{"formula": "Al(CH3)F2* → Al(CH3)F* + F* on Mo(321)", "xc": "RPBE//rev-vdW-DF2", "remark": "this method puts whole depositions too far uphill", "reaction energy with each species adsorbed separately [eV]": -0.29}
{"formula": "α-cristobalite SiO2(101) with 4.9 single silanols per nm²", "case": "reaction O-H* + HfCl4 → O-HfCl3* + HCl (first ligand exchange), 1.63 nm² cell", "xc": "rev-vdW-DF2//r²SCAN+rVV10", "remark": "not checked against measurements", "adsorption energy of the reactant before it reacts (negative values mean binding) [eV]": -0.92, "reaction energy from separated reactants to separated products [eV]": -0.51}
{"formula": "Ru substituting for Al at the Σ3 (111)[1-10] symmetric tilt grain boundary in RhAl with the CsCl structure", "case": "one solute atom per 0.61 nm²", "xc": "RPBE", "remark": "not checked against measurements", "solute binding energy at the most stable site relative to a substitutional site in bulk RhAl, negative if bound [eV]": -0.50}
{"formula": "bare a-InGaZnO4", "case": "surface Zn atom (bonded to 3 O, and to Xe of the adsorbate; 1.9 Å below the adsorbate-free surface's top heavy atom) beside reacted XeF2 (split into Xe (on Zn) and 2 × F (on Ga)), coverage 0.86 per nm²", "xc": "HSE06 ΔSCF on r²SCAN+rVV10 geometries", "remark": "its lab check passed, but had no case like this; one small patch, and a learned potential made the glass; other products may be lower", "XPS chemical shift of Zn 2p3/2 from the substrate component [eV]": 0.61}
{"formula": "(0001) surface of wurtzite CoO bearing 5.7 bridging OH groups per square nanometre, representing cobalt native oxide", "case": "tetrakis(ethylmethylamido)hafnium adsorbed, 1.40 nm² cell", "xc": "r²SCAN+rVV10", "remark": "not checked against measurements; includes a rearrangement of the surface", "adsorption energy for molecular (undissociated) adsorption, negative if favourable [eV]": -2.51}
{"formula": "Al3 Ni2", "sg": "P-3m1", "case": "interstitial C diffusion, in the slowest direction, along [001]", "xc": "PBEsol + harmonic transition-state theory on rescaled r²SCAN geometries and vibrations", "remark": "not checked against measurements", "log10 of the diffusion coefficient in m²/s at 100 °C": -17.1, "log10 of the diffusion coefficient in m²/s at 400 °C": -12.2, "log10 of the diffusion coefficient in m²/s at 800 °C": -9.9, "activation energy for diffusion from the Arrhenius slope at 400 °C [eV]": 0.82, "log10 D_0 (D_0 in m²/s, T = 400 °C)": -6.0}
{"formula": "InCp adsorbed on hydroxylated β-Ga2O3(010), with 5.8 terminal OH and 5.8 bridging OH per nm²", "case": "coverage 0.73 per nm², intact", "xc": "r²SCAN+rVV10", "Bader charge on the adsorbate (net, positive for electron loss) [e]": 0.07, "vacuum level shift ΔE_vac due to adsorption [eV]": -0.24}
{"formula": "wurtzite AlN with 16.7% In on the cation sublattice, the In atoms filling neighboring basal planes in turn", "case": "stress-free, Al40In8N48 cell, single domain", "xc": "r²SCAN+rVV10", "remark": "not checked against measurements", "e33 [C/m2]": 1.30, "e31 [C/m2]": -0.56, "e15 [C/m2]": -0.39, "e31,eff of a substrate-clamped thin film [C/m2]": -0.93}
{"formula": "gas-phase dissociative ionization e⁻ + WF5(OSiMe3) → WF5 + OSiMe3⁺ (rearranged) + 2 e⁻", "xc": "r²SCAN-D4//ωB97X-D3(BJ)", "remark": "not checked against measurements", "thermodynamic threshold energy at 0 K [eV]": 11.02}
{"formula": "wurtzite GaN alloyed with Mg and Ge at 8.33% and 8.33% of the cation sites, respectively", "case": "stress-free, one quasi-random Ga40Mg4Ge4N48 cell, single domain", "xc": "r2SCAN meta-GGA", "remark": "not checked against measurements", "C11 [GPa]": 344, "C12 [GPa]": 127, "C13 [GPa]": 92, "C33 [GPa]": 370, "C44 [GPa]": 93}
{"formula": "3C-SiC (F-43m) with Ga on 6.25% of the Si sites (3.0×10²¹ cm⁻³)", "case": "periodic array of neutral dopants, at the undoped r2SCAN lattice, no spin-orbit coupling", "xc": "HSE06 on r²SCAN geometries", "remark": "not checked against measurements", "E_V − E_F (undoped host with the same number of holes in jellium) [eV]": 0.294}
{"formula": "H-covered Si(001)-2×1, with one Ge atom just under the site", "case": "reaction GeH4(g) + H* → GeH3* + H2(g) (exchange with a surface group; the molecule's Ge atom gives one of its own H atoms to the leaving group, and takes the surface's) at a surface Si atom, 2.36 nm² cell", "xc": "r²SCAN+rVV10", "bond distance of the new Ge-Si bond in the product state [Å]": 2.37, "bond distance of the new Ge-H bond in the product state [Å]": 1.53}
{"formula": "reaction Ru(tmm)(CO)2* → Ru(tmm)(CO)* + CO* on Ru(0001)", "case": "tmm: trimethylenemethane", "xc": "optB88-vdW//rev-vdW-DF2", "remark": "this method puts whole depositions too far uphill", "reaction energy with each species adsorbed separately [eV]": -0.28}
{"formula": "NH2O⁻-induced splitting of Ge(SiH3)(OH)2-SiH3 (SiGe model cluster) at its Ge–Si bond under aqueous conditions", "case": "3 further explicit waters, etchant at 1 mol/L, associative path", "xc": "ωB97M-V/SMD//B3LYP-D4", "remark": "this method missed its lab check; the change with temperature is unreliable; ωB97M-V's barriers for Ge and SiGe are far above those from measured etch rates", "maximum Gibbs energy rise from the reactants or any minimum to a later transition state at 80 °C [kJ/mol]": 82.3, "log10(k_Eyring/s⁻¹) per bond at 80 °C with 1 mol/L etchant": 0.7}
{"formula": "amorphous Al2O3 with 7.2 OH groups/nm²", "case": "O atom (bonded to C and Hf, and to Al of the surface; O-C 1.42 Å, O-Hf 2.23 Å, O-surface Al 1.78 Å) of intact adsorbed Hf(OMe)4, coverage 0.90 per nm²", "xc": "r²SCAN ΔSCF on r²SCAN+rVV10 geometries", "remark": "not checked against measurements; one small patch, and a learned potential made the glass; the surface is metastable, as it has a lower form; partly dissociated, with a bond stretched by over 18%; a bond of the surface opens", "O 1s core-level shift with respect to O bound to C and Hf in gaseous hafnium tetramethoxide [eV]": 0.21, "initial-state part of the O 1s shift (relative to O bonded to C and Hf in gaseous Hf(OMe)4) [eV]": 0.85, "final-state (screening) part of the O 1s shift (relative to O bonded to C and Hf in gaseous Hf(OMe)4) [eV]": -0.64}
{"formula": "the gas-phase dissociative electron attachment e⁻ + MoCl5(AsH3) → MoCl4(AsH3)⁻ + Cl", "xc": "ωB97M-V//ωB97X-D3(BJ)", "remark": "not checked against measurements; far from the other functionals", "thermodynamic threshold energy at 0 K [eV]": -1.33}